Computed values

With r2SCAN, we obtain for the BaS₃ (100) surface (Aea2, no. 41) (6.8 Å slab) a surface energy of 0.30 J/m².